Computed values

Within PBEsol, Pb2FeTaO6 in P4/mmm (remark: doubtful: the average over energy may be far from the value at the Fermi level itself, and can even change the other way) is found to have a DOS near E$_F$ (about ±0.2 eV) of 0.264 states/eV per atom and a spin polarisation near the Fermi level of -51.17 %.
Ta3Nb2N5 in Cm was studied in LDA, where its DOS near E$_F$ (about ±0.2 eV) equals 0.068 states/eV per atom.
Within WC, ordered CuS$_{0.5}$Te$_{0.5}$ in No. 156 is found to have a DOS near E$_F$ (about ±0.2 eV) of 0.735 states/eV per atom.
intermetallic Ca$_3$Ce$_3$Sn$_2$ in No. 47 was studied in revPBE, where its DOS near E$_F$ (about ±0.2 eV) equals 2.499 states/eV per atom, its spin polarisation near the Fermi level equals 58.27 % and its largest atomic spin magnetic moment equals 0.858 μ_B.
TiMoS4 in P-6m2 was studied in rSCAN (remark: doubtful), where its DOS near E$_F$ (about ±0.2 eV) equals 0.154 states/eV per atom.
Within PBEsol, the gold copper antimonide AuCuSb in No. 25 (-1.5% (001) biaxial strain, out-of-plane dimension fixed) is found to have a DOS near E$_F$ (about ±0.2 eV) of 0.359 states/eV per atom, a strain energy E$_s$ of 5.609 meV/atom and a mean biaxial stress (tension positive) of -3.371 GPa.
Within LDA, Sn in Pm-3m (remark: doubtful) is found to have a DOS near E$_F$ (about ±0.2 eV) of 0.541 states/eV per atom and an average electron speed at the Fermi level of 13.87 10⁵ m/s.
Within SCAN, intermetallic Ru$_2$CoNi in No. 187 is found to have a DOS near E$_F$ (about ±0.2 eV) of 0.921 states/eV per atom, an average electron speed at the Fermi level of 3.696 10⁵ m/s, a spin polarisation near the Fermi level of 16.68 % and a largest atomic spin magnetic moment of 1.565 μ_B.
the silver palladium antimonide Ag$_3$Pd$_3$Sb$_2$ in No. 119 was studied in AM05, where its DOS near E$_F$ (about ±0.2 eV) equals 0.491 states/eV per atom.
Within LDA, the ruthenium cobalt silicide RuCo$_3$Si$_4$ in No. 146 (+2% (0001) biaxial strain, out-of-plane dimension fixed) is found to have a DOS near E$_F$ (about ±0.2 eV) of 0.706 states/eV per atom, a spin polarisation near the Fermi level of -21.30 % and a largest atomic spin magnetic moment of 0.163 μ_B.
Within PBEsol, the vanadium tin sulfide VSnS$_4$ in No. 65 is found to have a DOS near E$_F$ (about ±0.2 eV) of 0.405 states/eV per atom, a spin polarisation near the Fermi level of 65.64 % and a largest atomic spin magnetic moment of 1.079 μ_B.
Within AM05, Ge2GaSbTe5 in R3m is found to have a DOS near E$_F$ (about ±0.2 eV) of 0.332 states/eV per atom.
the titanium tungsten nitride TiWN$_2$ in No. 123 (same cell size and shape as TiNbN$_2$) was studied in r2SCAN, where its DOS near E$_F$ (about ±0.2 eV) equals 0.523 states/eV per atom.
Within PBEsol, intermetallic Co$_2$BeGa in No. 225 (remark: doubtful) is found to have a DOS near E$_F$ (about ±0.2 eV) of 0.491 states/eV per atom.
Within PBEsol, Pb2HfNbO6 in P4/mmm is found to have a DOS near E$_F$ (about ±0.2 eV) of 0.333 states/eV per atom.
Within LDA, a nanosheet of silver carbide AgC$_{12}$ is found to have a DOS near E$_F$ (about ±0.2 eV) of 0.079 states/eV per atom.
Within r2SCAN, the tantalum nitride TaN in No. 187 is found to have a DOS near E$_F$ (about ±0.2 eV) of 0.028 states/eV per atom, a Hill-averaged shear modulus G$_H$ of 258.2 GPa, a Young's modulus (Voigt–Reuss–Hill average) of 625.5 GPa, an energy per atom referenced to the P$\bar{6}$2m structure of 22.23 meV/atom, a Hill-averaged Poisson ratio of 0.211 and a longitudinal sound speed in the polycrystalline material of 6.849 km s⁻¹. When TaN (ε, P-62m) is measured, the Young's modulus is 575.65 GPa (293 K).
Within LDA, HfMoSeTe$_3$ in No. 156 is found to have a DOS near E$_F$ (about ±0.2 eV) of 0.318 states/eV per atom.
Co$_3$Ge$_2$SiTi$_3$ in No. 174 was studied in LDA, where its DOS near E$_F$ (about ±0.2 eV) equals 0.778 states/eV per atom.
CuO$_6$SbSr$_2$ in No. 225 was studied in LDA, where its DOS near E$_F$ (about ±0.2 eV) equals 0.333 states/eV per atom and its largest atomic spin magnetic moment equals 0.000 μ_B.
Within PBEsol, intermetallic WMn$_3$Zn$_4$ in No. 123 is found to have a DOS near E$_F$ (about ±0.2 eV) of 0.558 states/eV per atom, a spin polarisation near the Fermi level of -14.03 % and a largest atomic spin magnetic moment of 3.112 μ_B.
Within rSCAN, C$_2$PbSi$_2$Sn in No. 156 is found to have a DOS near E$_F$ (about ±0.2 eV) of 0.292 states/eV per atom.
intermetallic NiMn in No. 166 was studied in PBE (remark: doubtful), where its DOS near E$_F$ (about ±0.2 eV) equals 1.636 states/eV per atom and its average electron speed at the Fermi level equals 2.835 10⁵ m/s.
Within PBEsol, the strontium tin phosphide SrSnP in No. 129 is found to have a DOS near E$_F$ (about ±0.2 eV) of 0.265 states/eV per atom, a Hill-averaged shear modulus G$_H$ of 25.38 GPa, a Young's modulus (Voigt–Reuss–Hill average) of 64.29 GPa, a stiffness matrix element C11 of 74.34 GPa, a stiffness matrix element C12 of 51.33 GPa and a stiffness matrix element C13 of 11.45 GPa.
the ruthenium mercury silicide Ru$_2$HgSi in No. 123 (-2.4% uniaxial deformation along [110]) was studied in PBEsol, where its DOS near E$_F$ (about ±0.2 eV) equals 1.080 states/eV per atom, its average electron speed at the Fermi level equals 3.160 10⁵ m/s, its strain energy E$_s$ equals 5.704 meV/atom and its axial stress under uniaxial loading (tensile positive) equals -5.082 GPa.
C$_3$Ge$_2$Si$_5$ in No. 119 (under uniaxial strain of +3.6% in the [001] direction, other dimensions fixed) was studied in r2SCAN, where its DOS near E$_F$ (about ±0.2 eV) equals 0.221 states/eV per atom.
Within r2SCAN+D4, L12 Au$_3$Cu (+2% uniaxial deformation along [001]) is found to have a DOS near E$_F$ (about ±0.2 eV) of 0.308 states/eV per atom, an average electron speed at the Fermi level of 9.031 10⁵ m/s, a strain energy E$_s$ of 1.229 meV/atom and an axial stress under uniaxial loading (tensile positive) of 1.386 GPa.
Within LDA, B2 RhY in No. 221 (-0.75% uniaxial deformation along [001]) is found to have a DOS near E$_F$ (about ±0.2 eV) of 0.526 states/eV per atom, a strain energy E$_s$ of -0.070 meV/atom and an axial stress under uniaxial loading (tensile positive) of -0.204 GPa.
Within LDA, Mn2PtPdNi4 in Pmmm is found to have a DOS near E$_F$ (about ±0.2 eV) of 1.115 states/eV per atom, a spin polarisation near the Fermi level of 14.06 % and a largest atomic spin magnetic moment of 3.118 μ_B.
Within PBEsol, the tin titanium carbide SnTiC$_2$ in No. 166 (external pressure of 3 GPa) is found to have a DOS near E$_F$ (about ±0.2 eV) of 0.209 states/eV per atom and an average electron speed at the Fermi level of 5.166 10⁵ m/s.
the titanium cobalt silicide TiCoSi$_4$ in No. 38 was studied in LDA, where its DOS near E$_F$ (about ±0.2 eV) equals 0.561 states/eV per atom.
YNi2B2C in I4/mmm was studied in WC, where its DOS near E$_F$ (about ±0.2 eV) equals 0.483 states/eV per atom.